Calculations on V8Zn in I4/mmm with SOGGA11 yield a N(E) within ~0.4 eV of EF of 1.278 states/eV per atom.
Calculations on ordered Ag₂CuAl₃.₅In₀.₅ in Cm, monoclinic (middle pair) with SOGGA11 yield a N(E) within ~0.4 eV of EF of 0.348 states/eV per atom.
With HSE12, we obtain for a P_Te center in Cu₂ZnSnSe₃Te in Cm, monoclinic (1 out of 4) a N(E) within ~0.4 eV of EF of 0.202 states/eV per atom.
Calculations on a Ni_Rh× center in TiRh₂Ni in P4/mmm, tetragonal (32-atom host supercell) with LDA yield a N(E) within ~0.4 eV of EF of 0.924 states/eV per atom.
Calculations on a V_Cu× center (next to 10 Cu and 2 Zn) in Cu₇Zn in Fm3̄m, cubic (32-atom host supercell) with vdW-DF yield a N(E) within ~0.4 eV of EF of 0.286 states/eV per atom.
With LDA, we obtain for a C_O center (next to 1 Ta) in Ba₄CaTa₃O₁₂ in Im3̄m, cubic (x_C = 8.33%) a N(E) within ~0.4 eV of EF of 0.298 states/eV per atom.
With LDA, we obtain for a Nb_W center (next to 10 Si) in TaW₃GeSi₇ in P4mm, tetragonal (x_Nb = 16.7%) a N(E) within ~0.4 eV of EF of 0.239 states/eV per atom.
Calculations on a Nᵢ× center in TaPt₉Ga₂ in P4/mmm, tetragonal (24-atom host supercell) with r²SCAN yield a N(E) within ~0.4 eV of EF of 0.427 states/eV per atom.
Calculations on a Cu_Mn center (7-fold site) in LaMn₃Ge₂ in P6₃/mmc, hexagonal (x_Cu = 4.17%) with r2SCAN+rVV10 (remark: doubtful: the cells may be in different spin or electronic states, so their differences needn't come from the stated change) yield a N(E) within ~0.4 eV of EF of 0.725 states/eV per atom, a spin polarization near the Fermi level of -26.15 % and a net spin magnetisation per cell of 69.77 μB.
With HSE06+D3(BJ), we obtain for a Pt_Ta center (site 1 of 2) in 4Hb-TaS₂ (1 out of 12) a N(E) within ~0.4 eV of EF of 0.371 states/eV per atom.
Calculations on Ti3Nb2W2N7 in P3m1 with MN15-L yield a N(E) within ~0.4 eV of EF of 0.347 states/eV per atom.
Calculations on an Au_Ru center in Ta₂CrRu in Fm3̄m, cubic (1 out of 8) with HSE06 yield a N(E) within ~0.4 eV of EF of 0.289 states/eV per atom.